Simulation summary

According to harmonic transition-state theory on r²SCAN+rVV10//rev-vdW-DF2, the reaction O$_2$* → 2 O* on Rh(111) precovered with 1.9 MeCp per nm² (lateral cell area: 1.57 nm²) (remark: the same calculation in rev-vdW-DF2 missed its lab check on clean surfaces' barriers; any barrier to entering the layer is left out; the slab's lower magnetic state isn't used) has a log10 of the reactive sticking probability at 300 °C, assuming no blocking by the layer of 0.0.